Relaxed structures from a DFT study of interstitial H in amorphous In-Al-Zn oxide (In:Al:Zn = 3:1:2)

They can include metastable forms and reference structures, such as a clean host or a free molecule. Learned potentials proposed many of the starting structures, and made any amorphous part.

A periodic cell (Al11HIn33O88Zn22, charge +1), relaxed in r2SCAN:
155
Lattice="12.5722 0 0 0 12.5722 0 0 0 12.5722" pbc="T T T"
In 7.896 8.603 0.052
O 3.012 9.835 0.086
In 10.389 0.615 0.169
In 6.214 3.956 0.23
O 5.901 6.083 0.314
In 4.857 10.751 0.266
O 8.404 12.353 0.534
O 4.795 0.272 0.734
O 8.371 4.07 0.68
Al 4.296 6.625 0.683
O 11.104 5.861 0.915
Zn 0.665 2.865 0.992
O 1.17 11.856 1.035
Zn 9.049 6.004 1.073
O 6.471 9.766 1.12
O 2.481 2.068 1.208
O 11.5 2.066 1.202
O 3.247 5.302 1.238
Zn 11.96 7.562 1.294
O 1.33 7.701 1.327
In 6.808 0.94 1.381
Zn 9.256 10.873 1.706
O 11.212 9.259 1.766
In 2.876 0.072 1.858
Zn 3.727 3.393 1.909
O 5.735 2.807 1.991
O 8.344 7.836 2.027
O 10.868 12.001 1.964
Zn 1.667 6.005 2.137
O 4.247 7.706 2.102
Zn 2.821 9.192 2.074
In 0.013 10.727 2.304
O 3.98 10.819 2.381
O 0.757 4.332 2.519
In 6.28 8.37 2.595
O 8.72 1.281 2.713
In 8.724 3.337 2.674
In 11.393 5.035 2.982
O 9.269 5.377 2.985
In 11.128 1.188 3.111
In 10.031 8.473 3.333
O 11.704 7.067 3.366
O 1.447 9.59 3.426
O 6.27 0.366 3.483
O 8.638 10.437 3.523
O 10.643 3.156 3.7
O 3.737 4.007 3.751
O 6.112 6.716 3.809
O 2.969 0.381 3.916
In 4.189 6.057 3.943
Zn 5.719 2.599 3.97
O 0.138 12.173 4.022
O 2.125 6.391 4.107
In 4.767 11.636 4.091
O 7.365 3.742 4.21
In 0.691 7.97 4.404
O 5.909 9.596 4.361
In 8.165 12.523 4.385
In 7.823 5.83 4.485
O 0.617 2.226 4.588
In 1.746 4.091 4.593
Al 1.425 0.651 4.729
O 11.229 9.677 4.806
O 10.311 0.158 4.929
O 8.961 7.577 4.928
H 5.323 9.052 4.913
Al 11.507 11.416 5.103
Zn 11.623 3.137 5.443
O 12.485 4.904 5.447
In 8.013 9.412 5.36
O 5.161 2.376 5.786
Zn 8.185 3.326 5.985
O 4.659 5.523 5.954
O 7.835 1.406 6.061
O 7.902 11.287 6.165
O 4.971 11.612 6.157
O 12.363 7.695 6.288
O 1.645 0.354 6.417
O 2.691 3.619 6.467
Al 4.454 3.839 6.504
O 7.798 5.208 6.544
Zn 9.775 1.127 6.563
O 10.139 3.036 6.614
O 6.972 8.088 6.691
Al 11.408 9.231 6.727
O 11.958 11.049 6.732
Al 12.151 5.994 6.794
Zn 3.152 11.794 6.933
O 4.232 8.662 7.017
In 5.924 0.877 7.083
O 9.653 9.144 7.14
In 5.374 6.928 7.241
Zn 5.666 10.027 7.154
Zn 2.293 1.934 7.255
In 8.799 7.11 7.281
O 10.507 5.898 7.443
O 2.148 10.343 7.676
O 3.936 0.605 8.036
O 5.385 3.871 8.04
Al 0.527 10.855 8.074
In 8.727 10.971 8.099
O 10.003 0.257 8.218
Zn 7.212 4.576 8.447
O 0.365 5.621 8.36
Al 3.225 9.175 8.401
O 12.248 9.307 8.385
In 10.455 4.06 8.509
O 6.876 10.159 8.583
O 7.011 0.481 8.832
O 12 2.725 8.977
O 8.565 3.275 9.036
O 8.021 6.345 9.101
Zn 8.648 1.336 9.17
O 2.315 2.368 9.166
O 2.363 7.863 9.247
O 5 6.589 9.265
O 0.588 12.101 9.283
In 0.131 7.533 9.408
O 4.29 9.927 9.526
In 11.513 0.766 9.644
Al 3.263 0.953 9.619
In 1.039 3.947 9.572
In 4.657 3.705 9.96
O 2.906 4.958 10.03
Al 3.399 6.649 9.986
Al 5.934 9.968 10.025
O 9.355 10.93 10.028
O 4.702 1.664 10.347
O 10.812 7.932 10.26
Zn 9.585 6.54 10.375
O 10.38 4.739 10.618
Zn 6.323 0.716 10.664
O 6.613 4.427 10.67
In 6.586 6.562 10.756
O 9.813 1.578 10.889
O 6.498 8.624 11.025
In 10.893 9.891 10.968
O 2.735 0.202 11.116
In 8.726 3.393 11.237
O 0.71 6.598 11.193
O 0.411 9.642 11.241
O 6.206 11.331 11.189
O 11.601 12.086 11.438
Zn 8.191 11.328 11.48
In 1.137 11.577 11.488
O 3.584 7.066 11.699
O 0.789 3.86 11.786
Zn 11.923 5.273 11.824
O 8.438 6.723 11.928
In 1.818 8.272 11.936
O 7.045 2.001 12.024
O 4.211 3.561 12.099
Zn 2.532 4.662 12.062
Zn 3.789 1.603 12.193
O 9.386 9.98 12.488

A periodic cell (Al11HIn33O88Zn22, charge +1), relaxed in HSE06:
155
Lattice="12.5722 0 0 0 12.5722 0 0 0 12.5722" pbc="T T T"
In 7.895 8.59 0.062
O 3.073 9.772 0.099
In 10.375 0.627 0.167
In 6.213 3.944 0.241
O 5.892 6.07 0.311
In 4.87 10.738 0.289
O 8.412 12.36 0.542
O 4.768 0.253 0.722
O 8.367 4.051 0.676
Al 4.293 6.617 0.686
O 11.107 5.867 0.911
Zn 0.655 2.865 0.988
O 1.2 11.805 1.025
Zn 9.048 5.994 1.067
O 6.451 9.71 1.121
O 2.466 2.048 1.212
O 11.492 2.052 1.202
O 3.226 5.308 1.223
Zn 11.96 7.569 1.307
O 1.325 7.697 1.313
In 6.792 0.925 1.394
Zn 9.269 10.874 1.708
O 11.214 9.265 1.788
In 2.876 0.055 1.859
Zn 3.706 3.411 1.859
O 10.881 11.999 1.95
O 5.729 2.796 1.998
O 8.342 7.822 2.028
Zn 1.675 6.015 2.147
O 4.254 7.666 2.133
Zn 2.825 9.178 2.078
In 0.017 10.728 2.307
O 3.975 10.807 2.39
O 0.755 4.342 2.528
In 6.288 8.342 2.608
O 8.743 1.287 2.737
In 8.723 3.332 2.669
In 11.389 5.033 2.954
O 9.274 5.359 2.979
In 11.072 1.176 3.099
In 10.031 8.481 3.34
O 6.346 0.172 3.39
O 11.696 7.056 3.367
O 1.429 9.565 3.419
O 8.678 10.381 3.529
O 10.656 3.157 3.681
O 3.77 4.046 3.721
O 6.126 6.697 3.822
O 2.973 0.364 3.905
Zn 5.612 2.865 3.973
In 4.189 6.098 3.968
O 0.137 12.17 4.019
O 2.129 6.393 4.115
In 4.78 11.617 4.08
O 7.377 3.769 4.193
In 0.676 7.958 4.4
O 5.915 9.568 4.376
In 8.17 12.482 4.386
In 7.848 5.834 4.485
O 0.655 2.24 4.588
In 1.754 4.101 4.587
Al 1.427 0.654 4.708
O 11.26 9.659 4.818
O 10.315 0.132 4.921
O 8.97 7.573 4.925
H 5.342 9.036 4.946
Al 11.52 11.402 5.105
Zn 11.63 3.141 5.425
In 7.999 9.381 5.364
O 12.509 4.89 5.472
O 5.186 2.466 5.801
O 7.816 1.374 6.036
Zn 8.2 3.296 5.953
O 4.651 5.576 5.983
O 4.978 11.663 6.144
O 7.967 11.242 6.169
O 12.376 7.669 6.28
O 1.641 0.364 6.394
O 2.703 3.646 6.446
Al 4.449 3.898 6.548
O 7.846 5.182 6.528
Zn 9.755 1.092 6.556
O 10.148 2.995 6.606
O 7.006 8.053 6.706
Al 11.432 9.206 6.718
O 11.951 11.036 6.74
Al 12.169 5.977 6.809
Zn 3.144 11.823 6.925
O 4.25 8.712 7.011
In 5.899 0.935 7.072
Zn 2.286 1.957 7.219
O 9.69 9.093 7.157
Zn 5.649 10.117 7.202
In 5.368 6.984 7.264
In 8.819 7.074 7.274
O 10.528 5.869 7.459
O 2.16 10.372 7.7
O 3.914 0.652 8.018
O 5.374 3.921 8.074
Al 0.523 10.846 8.076
In 8.796 10.891 8.092
O 9.962 0.24 8.226
Zn 7.221 4.585 8.432
O 0.39 5.629 8.374
Al 3.24 9.197 8.405
O 12.286 9.278 8.364
In 10.435 4.034 8.503
O 6.911 10.192 8.588
O 6.92 0.58 8.841
O 11.966 2.727 9.012
O 8.556 3.273 9.037
O 2.247 2.367 9.13
O 8.024 6.345 9.096
Zn 8.605 1.323 9.161
O 5.007 6.615 9.275
O 2.388 7.883 9.251
O 0.525 12.089 9.279
In 0.147 7.529 9.407
O 4.341 9.955 9.485
In 11.47 0.763 9.637
Al 3.221 0.988 9.597
In 1.022 3.946 9.578
In 4.677 3.726 9.994
O 2.919 4.956 10.018
Al 3.402 6.653 9.988
Al 5.97 9.976 10.029
O 9.378 10.901 10.031
O 10.84 7.926 10.274
O 4.641 1.694 10.351
Zn 9.586 6.545 10.371
O 10.364 4.736 10.614
Zn 6.257 0.723 10.679
O 6.617 4.431 10.693
In 6.596 6.562 10.758
O 9.773 1.573 10.891
O 6.53 8.623 11.011
In 10.893 9.872 10.994
O 2.682 0.221 11.079
In 8.715 3.391 11.231
O 0.727 6.614 11.185
O 6.217 11.327 11.206
O 0.408 9.666 11.271
O 11.58 12.115 11.44
Zn 8.206 11.324 11.485
In 1.089 11.614 11.474
O 3.574 7.05 11.704
O 0.788 3.876 11.778
Zn 11.916 5.285 11.812
O 8.434 6.726 11.925
In 1.821 8.283 11.939
O 7.011 1.993 12.047
Zn 2.528 4.702 12.036
O 4.207 3.565 12.124
Zn 3.746 1.596 12.187
O 9.378 9.963 12.492

A periodic cell (Al11HIn33O88Zn22, charge +1), relaxed in r2SCAN:
155
Lattice="12.5722 0 0 0 12.5722 0 0 0 12.5722" pbc="T T T"
In 7.887 8.592 0.079
O 2.95 9.853 0.145
In 10.385 0.648 0.182
In 4.817 10.744 0.192
In 6.231 3.962 0.278
O 5.894 6.086 0.309
O 8.425 12.328 0.546
O 4.831 0.26 0.734
O 8.384 4.08 0.714
Al 4.306 6.633 0.728
Zn 0.709 2.758 0.956
O 11.145 5.87 0.976
O 1.199 11.989 1.037
Zn 9.061 6.028 1.127
O 6.36 9.655 1.053
O 11.518 2.102 1.221
O 3.264 5.28 1.24
O 2.532 2.093 1.252
Zn 11.928 7.609 1.333
In 6.838 0.927 1.379
O 1.317 7.674 1.377
Zn 9.358 10.845 1.681
O 11.229 9.31 1.82
In 2.946 0.079 1.907
Zn 1.554 5.901 1.863
O 5.729 2.805 2.041
Zn 3.771 3.393 2.008
O 10.912 12.05 1.952
O 8.357 7.882 2.062
Zn 2.85 9.198 2.112
O 4.201 7.663 2.195
In 0.052 10.799 2.252
O 4.02 10.814 2.364
O 0.787 4.387 2.637
O 8.772 1.289 2.704
In 8.781 3.346 2.686
In 6.263 8.466 2.714
O 9.297 5.395 3.023
In 11.19 1.207 3.138
In 11.408 5.078 3.065
O 11.709 7.112 3.423
In 10.008 8.509 3.366
O 1.452 9.667 3.385
O 6.322 0.374 3.493
O 8.766 10.457 3.513
O 10.686 3.172 3.731
O 6.18 6.625 3.663
O 3.616 4.173 3.772
In 4.228 6.149 3.937
O 3.018 0.362 3.954
Zn 5.909 2.424 4.016
O 0.171 12.157 4.038
In 4.899 11.495 4.087
O 7.43 3.712 4.228
O 5.998 9.657 4.408
In 8.245 12.5 4.359
In 7.835 5.83 4.511
In 0.541 8.21 4.463
O 0.614 2.179 4.608
In 1.731 4.007 4.648
Al 1.468 0.613 4.749
O 2.275 6.82 4.678
O 10.371 0.169 4.946
O 11.313 9.656 4.858
O 8.959 7.601 4.969
Al 11.551 11.414 5.136
In 7.92 9.413 5.321
Zn 11.628 3.127 5.485
O 12.518 4.908 5.475
H 2.5 6.895 5.62
O 5.2 2.383 5.795
O 7.851 1.392 6.046
Zn 8.231 3.315 6.005
O 4.667 5.554 5.951
O 8.002 11.294 6.133
O 4.982 11.615 6.16
O 1.663 0.332 6.444
O 12.364 7.727 6.392
O 2.725 3.599 6.492
Al 4.49 3.854 6.486
Zn 9.773 1.091 6.59
O 7.836 5.197 6.553
O 10.16 3.008 6.654
O 6.958 8.046 6.72
Al 12.163 6.006 6.824
O 11.992 11.054 6.774
Al 11.403 9.257 6.854
Zn 5.619 9.868 6.907
Zn 3.188 11.775 6.936
In 5.946 0.827 7.076
O 4.168 8.572 7.178
O 9.659 9.146 7.221
Zn 2.351 1.904 7.284
In 5.381 6.888 7.325
In 8.817 7.132 7.296
O 10.519 5.884 7.454
O 2.188 10.363 7.77
O 3.952 0.607 8.046
O 5.398 3.941 8.04
Al 0.564 10.896 8.122
In 8.629 10.974 8.11
O 10.019 0.25 8.254
Zn 7.246 4.583 8.44
O 0.396 5.627 8.378
In 10.466 4.064 8.537
Al 3.227 9.184 8.544
O 12.262 9.369 8.496
O 6.71 10.221 8.455
O 7.053 0.468 8.829
O 12.021 2.744 9.003
O 8.577 3.278 9.046
O 8.039 6.333 9.111
Zn 8.674 1.343 9.194
O 2.343 2.372 9.193
O 4.997 6.559 9.349
O 2.331 7.861 9.35
O 0.626 12.149 9.322
In 0.131 7.521 9.438
Al 3.296 0.957 9.639
In 1.064 3.949 9.592
In 11.524 0.789 9.661
O 4.231 9.862 9.764
In 4.702 3.72 9.967
Al 5.935 9.962 9.985
O 9.3 10.899 10.018
O 2.917 4.959 10.081
Al 3.399 6.657 10.068
O 10.811 7.924 10.248
O 4.746 1.673 10.337
Zn 9.586 6.539 10.403
O 10.393 4.741 10.649
Zn 6.355 0.709 10.666
O 6.658 4.418 10.708
In 6.616 6.559 10.782
O 9.821 1.613 10.913
O 6.64 8.636 10.924
In 10.887 9.899 10.918
O 2.782 0.202 11.139
O 0.683 6.604 11.249
O 6.218 11.325 11.167
In 8.716 3.416 11.254
O 0.378 9.678 11.343
O 11.59 12.111 11.44
Zn 8.186 11.293 11.505
In 1.143 11.611 11.508
O 0.809 3.849 11.826
O 3.575 7.105 11.768
Zn 11.918 5.262 11.862
O 8.46 6.707 11.973
In 1.795 8.287 11.965
O 7.06 1.997 12.053
O 4.262 3.539 12.098
Zn 2.588 4.577 12.075
Zn 3.845 1.598 12.209
O 9.407 9.948 12.479

A periodic cell (Al11HIn33O88Zn22, charge +1), relaxed in HSE06:
155
Lattice="12.5722 0 0 0 12.5722 0 0 0 12.5722" pbc="T T T"
In 7.891 8.591 0.084
In 10.38 0.667 0.182
O 3.014 9.79 0.162
In 4.833 10.738 0.219
In 6.232 3.958 0.277
O 5.894 6.077 0.308
O 8.431 12.35 0.546
O 4.818 0.252 0.728
O 8.383 4.064 0.704
Al 4.305 6.618 0.724
Zn 0.706 2.771 0.947
O 11.14 5.882 0.965
O 6.355 9.623 1.049
O 1.227 11.937 1.032
Zn 9.056 6.021 1.109
O 11.522 2.088 1.226
O 3.258 5.272 1.223
O 2.529 2.085 1.257
Zn 11.931 7.619 1.343
In 6.826 0.929 1.371
O 1.309 7.664 1.365
Zn 9.364 10.864 1.683
O 11.221 9.315 1.845
In 2.944 0.072 1.908
Zn 1.576 5.902 1.876
O 10.923 12.057 1.94
O 5.732 2.803 2.043
Zn 3.772 3.402 2.003
O 8.353 7.878 2.061
Zn 2.861 9.194 2.121
O 4.205 7.631 2.202
In 0.049 10.8 2.256
O 4.023 10.824 2.376
O 0.772 4.4 2.644
O 8.778 1.288 2.724
In 8.786 3.338 2.671
In 6.255 8.431 2.694
In 11.397 5.081 3.021
O 9.29 5.383 3.007
In 11.16 1.199 3.135
O 11.69 7.102 3.426
In 9.998 8.513 3.373
O 1.43 9.646 3.368
O 6.336 0.355 3.484
O 8.768 10.454 3.511
O 10.692 3.18 3.705
O 6.175 6.632 3.705
O 3.584 4.214 3.758
O 3.005 0.353 3.944
Zn 5.941 2.408 4.02
In 4.226 6.16 3.968
O 0.161 12.138 4.039
In 4.912 11.49 4.087
O 7.455 3.705 4.216
In 0.532 8.196 4.447
O 5.995 9.655 4.354
In 8.247 12.475 4.37
In 7.842 5.817 4.493
O 0.611 2.167 4.599
In 1.725 3.978 4.643
Al 1.456 0.601 4.736
O 2.301 6.885 4.683
O 10.375 0.154 4.942
O 11.319 9.637 4.87
O 8.931 7.607 4.959
Al 11.55 11.395 5.141
In 7.865 9.393 5.286
Zn 11.615 3.145 5.464
O 12.551 4.887 5.505
H 2.487 6.928 5.63
O 5.219 2.419 5.798
O 7.836 1.361 6.03
Zn 8.254 3.295 5.985
O 4.659 5.581 5.982
O 8.068 11.233 6.138
O 5 11.637 6.158
O 1.659 0.325 6.425
O 12.383 7.699 6.372
O 2.739 3.594 6.469
Al 4.493 3.875 6.5
O 7.858 5.195 6.527
Zn 9.759 1.064 6.585
O 10.162 2.978 6.65
Al 12.178 5.99 6.834
O 6.968 8.074 6.754
Al 11.435 9.221 6.845
O 11.986 11.03 6.78
Zn 3.186 11.787 6.931
Zn 5.638 9.935 7.001
In 5.921 0.87 7.087
O 4.188 8.626 7.19
Zn 2.342 1.905 7.261
In 5.37 6.939 7.324
In 8.822 7.111 7.272
O 9.713 9.082 7.262
O 10.53 5.863 7.45
O 2.201 10.386 7.801
O 3.928 0.63 8.042
O 5.398 3.945 8.051
Al 0.562 10.88 8.124
In 8.724 10.873 8.098
O 9.984 0.236 8.26
Zn 7.251 4.592 8.424
O 0.401 5.63 8.396
In 10.454 4.055 8.532
O 12.308 9.328 8.473
O 6.773 10.273 8.503
Al 3.241 9.205 8.564
O 6.964 0.59 8.85
O 11.986 2.748 9.036
O 8.578 3.286 9.041
O 8.04 6.344 9.095
Zn 8.641 1.337 9.181
O 2.263 2.35 9.165
O 5.005 6.57 9.341
O 0.564 12.131 9.318
In 0.151 7.515 9.444
O 2.355 7.873 9.356
Al 3.25 0.977 9.627
In 1.049 3.942 9.594
In 11.487 0.786 9.654
O 4.273 9.887 9.752
In 4.727 3.732 9.98
Al 5.967 9.98 10.009
O 9.341 10.88 10.022
O 2.93 4.946 10.052
Al 3.404 6.648 10.059
O 4.68 1.698 10.344
O 10.848 7.92 10.286
Zn 9.583 6.556 10.387
O 10.378 4.75 10.642
Zn 6.289 0.723 10.681
O 6.665 4.43 10.715
In 6.621 6.567 10.775
O 9.789 1.613 10.917
O 6.658 8.637 10.926
In 10.894 9.883 10.958
O 2.731 0.217 11.12
In 8.711 3.422 11.239
O 0.708 6.616 11.243
O 6.233 11.333 11.196
O 0.385 9.699 11.374
O 11.578 12.144 11.447
Zn 8.208 11.303 11.5
In 1.1 11.644 11.499
O 0.812 3.866 11.817
Zn 11.917 5.282 11.847
O 3.569 7.074 11.763
Zn 2.596 4.6 12.047
O 8.454 6.721 11.962
In 1.808 8.29 11.971
O 7.031 2.003 12.062
O 4.27 3.551 12.102
Zn 3.811 1.603 12.21
O 9.4 9.948 12.488

A periodic cell (Al11HIn33O88Zn22, charge -1), relaxed in r2SCAN:
155
Lattice="12.5722 0 0 0 12.5722 0 0 0 12.5722" pbc="T T T"
O 2.848 9.951 0.029
In 7.845 8.586 0.08
In 10.377 0.626 0.161
O 5.878 6.073 0.236
In 4.776 10.723 0.19
In 6.204 3.957 0.259
O 8.414 12.353 0.53
O 4.766 0.255 0.693
O 8.362 4.069 0.68
Al 4.292 6.626 0.664
O 11.095 5.857 0.912
Zn 0.658 2.85 1.001
Zn 9.036 6.023 1.097
O 6.372 9.714 1.058
O 1.146 11.963 1.062
O 2.497 2.107 1.24
O 11.474 2.085 1.189
O 3.212 5.311 1.18
Zn 11.938 7.561 1.295
O 1.303 7.693 1.319
In 6.776 0.908 1.387
O 11.225 9.276 1.749
Zn 9.29 10.862 1.672
In 2.903 0.093 1.888
Zn 3.69 3.483 1.945
O 10.888 12.009 1.939
O 5.694 2.809 2
O 4.207 7.798 1.956
O 8.335 7.861 2.042
Zn 1.668 5.993 2.128
Zn 2.79 9.182 2.083
In 0.025 10.748 2.289
O 3.938 10.803 2.317
O 0.739 4.3 2.48
O 8.775 1.284 2.711
In 8.733 3.333 2.665
In 6.169 8.408 2.661
In 11.4 5.035 2.989
O 9.278 5.364 2.984
In 11.099 1.182 3.098
In 10.025 8.503 3.33
O 6.357 0.165 3.356
O 11.659 7.076 3.363
O 1.411 9.59 3.415
O 6.104 6.5 3.49
O 8.798 10.443 3.504
O 10.662 3.15 3.711
O 3.791 4.185 3.772
O 2.998 0.34 3.935
Zn 5.571 2.966 3.97
In 4.881 11.445 4.029
O 0.141 12.183 4.024
O 1.937 6.285 4.085
O 7.38 3.744 4.195
In 4.115 6.377 4.192
O 6.02 9.651 4.329
In 7.773 5.853 4.439
In 0.667 7.962 4.396
In 8.186 12.495 4.356
O 0.679 2.239 4.604
In 1.766 4.122 4.592
Al 1.452 0.641 4.718
H 3.906 8.028 4.803
O 11.28 9.658 4.827
O 10.329 0.149 4.934
O 8.943 7.579 4.926
Al 11.523 11.407 5.106
In 7.907 9.399 5.236
Zn 11.649 3.095 5.447
O 12.464 4.869 5.476
O 5.164 2.427 5.768
Zn 8.213 3.304 5.941
O 7.833 1.383 6.034
O 4.761 5.512 6.056
O 7.972 11.249 6.135
O 4.98 11.66 6.109
O 12.362 7.674 6.297
O 1.645 0.34 6.412
O 2.707 3.643 6.483
O 7.858 5.186 6.503
Zn 9.755 1.083 6.571
O 10.15 2.989 6.607
Al 4.47 3.849 6.562
O 6.976 8.081 6.691
Al 11.43 9.222 6.736
O 11.98 11.053 6.74
Al 12.153 5.978 6.801
Zn 5.692 10.003 6.931
Zn 3.18 11.797 6.889
In 5.911 0.9 7.048
Zn 2.303 1.934 7.222
In 8.81 7.107 7.233
O 9.695 9.107 7.184
In 5.341 7.009 7.291
O 4.259 8.741 7.302
O 10.518 5.886 7.466
O 2.199 10.419 7.802
O 3.924 0.622 8.023
O 5.419 3.793 8.078
Al 0.541 10.875 8.09
In 8.702 10.887 8.075
O 9.985 0.223 8.23
Zn 7.226 4.574 8.383
O 0.394 5.628 8.358
O 12.296 9.306 8.376
In 10.434 4.038 8.495
O 6.757 10.242 8.505
Al 3.237 9.274 8.617
O 6.961 0.544 8.825
O 11.979 2.718 8.98
O 8.554 3.26 9.01
O 2.279 2.364 9.133
O 8.019 6.327 9.068
Zn 8.63 1.313 9.156
O 4.991 6.522 9.301
O 2.349 7.893 9.33
O 0.564 12.109 9.304
In 0.122 7.532 9.411
Al 3.237 0.968 9.607
In 1.024 3.941 9.563
In 11.494 0.755 9.654
O 4.221 9.958 9.853
In 4.688 3.719 9.989
O 2.893 4.95 10.035
Al 3.387 6.642 10.007
Al 5.936 9.994 10.01
O 9.312 10.892 10.01
O 10.793 7.934 10.222
O 4.67 1.67 10.349
Zn 9.574 6.536 10.362
O 10.36 4.729 10.609
Zn 6.294 0.723 10.664
O 6.658 4.402 10.692
In 6.607 6.55 10.743
O 9.789 1.58 10.879
O 6.599 8.63 10.922
In 10.864 9.886 10.967
O 2.68 0.248 11.109
In 8.687 3.396 11.221
O 0.677 6.58 11.196
O 0.365 9.627 11.238
O 6.226 11.346 11.185
O 11.583 12.07 11.447
Zn 8.18 11.313 11.488
In 1.157 11.539 11.537
O 3.567 7.098 11.697
O 0.766 3.831 11.767
Zn 11.9 5.249 11.826
O 8.447 6.72 11.934
In 1.793 8.264 11.933
O 7.018 1.989 12.049
Zn 2.505 4.638 12.049
O 4.212 3.567 12.089
Zn 3.761 1.616 12.199
O 9.358 9.952 12.476

A periodic cell (Al11HIn33O88Zn22, charge -1), relaxed in HSE06:
155
Lattice="12.5722 0 0 0 12.5722 0 0 0 12.5722" pbc="T T T"
In 7.855 8.582 0.083
O 2.902 9.892 0.058
In 10.367 0.644 0.159
O 5.872 6.06 0.23
In 4.787 10.712 0.209
In 6.203 3.947 0.258
O 8.422 12.365 0.533
O 4.752 0.24 0.687
O 8.359 4.05 0.673
Al 4.289 6.61 0.663
O 11.092 5.87 0.903
Zn 0.656 2.859 0.998
O 6.36 9.668 1.049
Zn 9.032 6.017 1.085
O 1.171 11.912 1.057
O 2.492 2.089 1.238
O 11.475 2.072 1.191
O 3.21 5.298 1.175
Zn 11.939 7.574 1.308
O 1.296 7.677 1.304
In 6.762 0.904 1.379
Zn 9.309 10.868 1.674
O 11.219 9.282 1.781
In 2.901 0.078 1.888
Zn 3.688 3.477 1.935
O 10.902 12.015 1.927
O 5.696 2.806 2
O 4.208 7.76 1.975
O 8.338 7.857 2.039
Zn 1.685 5.991 2.134
Zn 2.801 9.174 2.081
In 0.026 10.747 2.298
O 3.944 10.805 2.332
O 0.728 4.309 2.478
In 6.168 8.377 2.648
O 8.785 1.286 2.732
In 8.734 3.326 2.656
In 11.392 5.034 2.946
O 9.277 5.35 2.973
In 11.067 1.174 3.091
O 6.388 0.114 3.327
In 10.023 8.504 3.344
O 11.647 7.063 3.369
O 1.393 9.559 3.403
O 6.114 6.5 3.524
O 8.801 10.43 3.505
O 10.671 3.154 3.686
O 3.788 4.197 3.767
O 2.989 0.336 3.921
Zn 5.564 3.027 3.975
In 4.901 11.433 4.024
O 0.137 12.177 4.024
O 1.942 6.281 4.089
O 7.397 3.745 4.184
In 4.12 6.378 4.205
O 6.016 9.635 4.295
In 7.792 5.844 4.431
In 0.662 7.939 4.389
In 8.191 12.47 4.36
O 0.697 2.247 4.605
In 1.769 4.127 4.599
Al 1.449 0.645 4.704
H 3.905 8.019 4.825
O 11.281 9.649 4.84
O 10.333 0.134 4.929
O 8.926 7.584 4.923
Al 11.529 11.395 5.111
In 7.869 9.381 5.213
Zn 11.645 3.111 5.426
O 12.491 4.858 5.508
O 5.189 2.472 5.786
Zn 8.227 3.285 5.922
O 7.823 1.355 6.018
O 4.758 5.541 6.08
O 8.005 11.203 6.138
O 4.992 11.682 6.099
O 12.375 7.658 6.287
O 1.646 0.341 6.393
O 2.722 3.653 6.472
O 7.879 5.183 6.484
Zn 9.745 1.063 6.563
O 10.153 2.968 6.601
Al 4.473 3.879 6.581
O 6.986 8.097 6.719
Al 11.449 9.203 6.734
O 11.981 11.038 6.745
Al 12.161 5.971 6.814
Zn 3.177 11.81 6.882
In 5.893 0.929 7.044
Zn 5.71 10.057 6.987
Zn 2.305 1.941 7.199
In 8.813 7.095 7.222
O 9.732 9.064 7.218
In 5.327 7.055 7.289
O 4.269 8.789 7.304
O 10.522 5.872 7.468
O 2.212 10.447 7.839
O 3.907 0.647 8.013
O 5.411 3.827 8.098
In 8.753 10.826 8.069
Al 0.541 10.867 8.094
O 9.951 0.217 8.234
Zn 7.228 4.588 8.371
O 0.394 5.631 8.374
O 12.332 9.283 8.363
In 10.425 4.032 8.489
O 6.794 10.284 8.538
Al 3.251 9.291 8.633
O 6.897 0.63 8.832
O 11.95 2.725 9.009
O 8.553 3.271 9.005
Zn 8.599 1.317 9.143
O 2.22 2.351 9.11
O 8.019 6.337 9.059
O 4.997 6.556 9.297
O 2.366 7.905 9.334
O 0.505 12.101 9.301
In 0.137 7.527 9.41
In 11.456 0.76 9.645
Al 3.201 0.983 9.592
In 1.015 3.937 9.565
O 4.252 9.962 9.857
In 4.704 3.724 10.004
O 2.907 4.944 10.013
Al 3.392 6.642 10.003
Al 5.961 9.999 10.029
O 9.34 10.876 10.008
O 10.822 7.931 10.242
O 4.619 1.684 10.351
Zn 9.571 6.549 10.351
O 10.347 4.737 10.603
Zn 6.241 0.725 10.672
O 6.662 4.409 10.701
In 6.609 6.555 10.74
O 9.756 1.586 10.883
O 6.627 8.629 10.92
In 10.868 9.874 10.98
O 2.64 0.252 11.084
In 8.682 3.406 11.21
O 0.692 6.6 11.188
O 6.239 11.347 11.206
O 0.364 9.657 11.279
O 11.565 12.107 11.446
Zn 8.199 11.314 11.487
In 1.105 11.581 11.525
O 3.555 7.071 11.699
O 0.77 3.851 11.757
Zn 11.899 5.268 11.813
O 8.44 6.726 11.926
In 1.799 8.272 11.936
Zn 2.515 4.662 12.026
O 6.989 1.985 12.059
O 4.216 3.57 12.09
Zn 3.732 1.611 12.195
O 9.36 9.946 12.477
